Calculated properties

Task: estimate the r2SCAN ΔSCF result for an In atom (neighbours O at 2.14, 2.16, 2.22, 2.22 and 2.32 Å; H at 1.87 Å; nearest metal In at 3.17 Å; 1.87 Å from the defect) at interstitial H (charge -1; as H on metal; nearest metals In at 1.9 Å, In at 2.3 Å, In at 2.7 Å, In at 3.2 Å and Ga at 3.4 Å) in amorphous In-Ga oxide (In:Ga = 1:1) (remark: not checked against measurements; a learned potential made the glass; usually not the lowest form at this charge; without the cell's charged background, about 0.2 eV higher per unit of positive charge).
Answer: In 3d XPS binding energy shift vs. the mean over In atoms in the defect-free film -0.03 eV

Task: estimate the HSE06-D3//r2SCAN+rVV10 result for [Al(NMe2)3]2 adsorbed on hydroxylated α-Al2O3(0001), with 15.3 bridging OH per nm² (molecular adsorption, coverage 0.73 nm⁻²) (remark: not checked against measurements).
Answer: adsorption energy E_ads (negative = exothermic) -1.14 eV

Q: What does a collision-limit estimate on PBE0-D3(BJ) with Lindemann falloff give for the gas-phase reaction Sc(Me-amd)Cp2 → Sc(Me-amd)Cp + Cp (Me-amd: N,N'-dimethylacetamidinate) (remark: not checked against measurements)?
A: The lg(k_upper / s⁻¹) at 300 °C, 100 Pa of N2 is -15.1.

Q: What does detailed balance with unit sticking on r2SCAN+rVV10//rev-vdW-DF2 give for AlH2Cl on Al-terminated RuAl(100) (remark: the same calculation in rev-vdW-DF2 missed its lab check on binding energies)?
A: The lg(k_des/s⁻¹) at T = 200 °C is -10.5, the lg(k_des/s⁻¹) at T = 300 °C is -5.6 and the lg(k_des/s⁻¹) at T = 400 °C is -2.3.

Task: estimate the HSE06-D3(BJ)//r2SCAN+rVV10 result for the reaction [C5H7O2]* + MoO2Cl2 → Cl* + [C5H7O2]MoO2Cl* at a full inhibitor layer of acetylacetone (enol) (bound by Hacac → C5H7O2* + H*; 0.7 per nm²) on amorphous SiO2 with 4.1 OH per nm² (1.45 nm² cell) (remark: not checked against measurements; one patch of a glass that a learned potential made; the slab has a lower form).
Answer: energy of the transition state with respect to the separated reactants 0.45 eV, reaction barrier from the adsorbed state 1.53 eV and reaction energy to the adsorbed products, relative to the separated reactants 0.40 eV

Task: estimate the RPBE on rescaled PBEsol geometries result for the solute Mn on the (110) surface of Mo [Im-3m] (unreconstructed, with the step along [1-11], on the vicinal (5 4 -1) surface with terraces 11.5 Å wide, one Mn per 8.1 Å of step, with Mn in place of a step-edge Mo atom).
Answer: local magnetic moment on Mn 3.1 μB

Q: What does LDA give for vacancy-compensated Ca-doped Pca2₁ HfO2, Ca on 3.12% of cation sites and vacancies on 1.56% of O sites ((111) film, εxx = εyy = -2%, single SQS cell (Hf31CaO63), lowest unconstrained switching pathway found, 32 f.u. switched) (remark: not checked against measurements)?
A: The polarization switching barrier is 29.1 meV per formula unit.

Q: What does HSE06 on r2SCAN geometries give for the 48 Zn atoms in gallium zinc oxide (amorphous, 1 Ga per 2 Zn) (defect-free quenched configuration #1) (remark: such values missed their lab check; a learned potential made the glass)?
A: The mean absolute C_Q(⁶⁷Zn) (all sites) is 22.1 MHz, the mean absolute value of C_Q (e²qQ/h) for ⁶⁷Zn in the 41 ZnO4 polyhedra is 21.6 MHz and the mean absolute value of C_Q (e²qQ/h) for ⁶⁷Zn in the 6 ZnO5 polyhedra is 20.1 MHz.